Mo(110) slab with a p(2×1) array of O adatoms in threefold-coordinated hollows (½ monolayer), C atom (in C8H21N2Si; bonded to 2 H, N and C; one of 4 alike) of reacted SiH2(NEt2)2 (split into C8H21N2Si (on O) and H (on Mo)), surface coverage 0.55 nm⁻²
functional: r²SCAN ΔSCF on r²SCAN+rVV10 geometries
remark: not checked against measurements; other products may be lower
core-level C 1s binding-energy shift (relative to C bonded to 2 H, N and C in gaseous SiH2(NEt2)2, after adding the adsorbate-free surface's work function): -0.47 eV
initial-state part of the C 1s shift (relative to C bonded to 2 H, N and C in gaseous SiH2(NEt2)2, after adding the adsorbate-free surface's work function): 1.00 eV
final-state (screening) part of the C 1s shift (relative to C bonded to 2 H, N and C in gaseous SiH2(NEt2)2, after adding the adsorbate-free surface's work function): -1.47 eV

α-cristobalite SiO2(101) with 4.9 single silanols per nm², C atom (in C8H24N4O3Ta; bonded to 3 H and N; one of 7 alike) of the adsorbed product of the step O-Ta(NMe2)4* + O3 → O-Ta(NMe2)3(NMeCH2-OOOH)* (earlier: Ta(NMe2)5 binds at O-H and loses NMe2 as HNMe2), coverage 0.61 per nm²
functional: HSE06 ΔSCF on r²SCAN+rVV10 geometries
remark: not checked against measurements; the product may have lower forms
ΔBE(C 1s) referenced to C with 3 H neighbors and one N neighbor in gaseous Ta(NMe2)5: 0.40 eV

hydroxylated wz-ZnO(0001) (5.6 μ-OH nm⁻²), C atom (in C2H5O; bonded to 3 H and C) of the adsorbed product of the step OH* + EtOH → OEt* + H2O, surface coverage 0.92 nm⁻²
functional: HSE06 ΔSCF on r²SCAN+rVV10 geometries
remark: not checked against measurements; the slab has an unscreened polarization field; the product may have lower forms
carbon 1s core-level binding-energy shift relative to C bonded to 3 H and C in ethanol vapour: -1.81 eV

fluorinated monoclinic HfO2(-111), with 18.3 F per nm², C atom (bonded to O and Co; C-O 1.14 Å, C-Co 1.73 Å) of intact adsorbed CoCp(CO)2, coverage 0.76 per nm²
functional: PBEsol ΔSCF on r²SCAN+rVV10 geometries
remark: not checked against measurements; the surface is metastable, as it has a lower form; a bond of the surface opens
core-level C 1s binding-energy shift (relative to C bonded to O and Co in gaseous CoCp(CO)2): 0.33 eV

bare (0001) surface of α-Al2O3, C atom (bonded to H and 2 C; one of 3 alike) of intact adsorbed pyridine, surface coverage 0.73 nm⁻²
functional: HSE06 ΔSCF on r²SCAN+rVV10 geometries
remark: not checked against measurements; less sure, as electrons probably drifted into a level that the hole pulls down
ΔEB(C 1s) vs. C bonded to H and 2 C in pyridine gas, averaged over 3 such atoms: 0.60 eV

bare Ru(0001), C atom (bonded to H and 2 C, and to Ru of the surface; one of 4 alike) of intact adsorbed (benzene)(1,3-cyclohexadiene)ruthenium, coverage 0.99 per nm²
functional: r²SCAN ΔSCF on r²SCAN+rVV10 geometries
remark: not checked against measurements; partly dissociated, with a bond stretched by over 18%
core-level C 1s binding-energy shift (relative to C bonded to H, 2 C and Ru in gaseous Ru(C6H6)(chd), a mean over 6 such atoms, after adding the adsorbate-free surface's work function): -1.36 eV
initial-state part of the C 1s shift (relative to C bonded to H, 2 C and Ru in gaseous Ru(C6H6)(chd), a mean over 6 such atoms, after adding the adsorbate-free surface's work function): 1.09 eV
final-state (screening) part of the C 1s shift (relative to C bonded to H, 2 C and Ru in gaseous Ru(C6H6)(chd), a mean over 6 such atoms, after adding the adsorbate-free surface's work function): -2.45 eV

hydroxylated m-ZrO2(-111) at a bridging OH coverage of 4.5 nm⁻², C atom (bonded to 3 C and Hf; one of 2 alike) of intact adsorbed Hf(MeCp)2Me(OMe), surface coverage 0.75 nm⁻²
functional: r²SCAN ΔSCF on r²SCAN+rVV10 geometries
remark: not checked against measurements
core-level C 1s binding-energy shift (relative to C bonded to 3 C and Hf in gaseous Hf(MeCp)2Me(OMe)): -0.64 eV
initial-state part of the C 1s shift (relative to C bonded to 3 C and Hf in gaseous Hf(MeCp)2Me(OMe)): 0.34 eV
final-state (screening) part of the C 1s shift (relative to C bonded to 3 C and Hf in gaseous Hf(MeCp)2Me(OMe)): -0.98 eV

bare InP(110) surface, C atom (in C2H6In; bonded to 3 H and In; C-In 2.17 Å) of reacted InMe3 (split into C2H6In (on In and P) and CH3 (on P)), surface coverage 0.68 nm⁻²
functional: HSE06 ΔSCF on r²SCAN+rVV10 geometries
remark: not checked against measurements; other products may be lower
C 1s core-level shift (CLS) referenced to C with 3 H and one In as bonded neighbors in the free TMIn molecule: -1.43 eV